Simulation summary

Within DFT-r2SCAN, AlPd2Ni3 (space group C2/m) is found to have an avg. NN distance at the Pd site (14 neighbors) of 2.700 angstrom.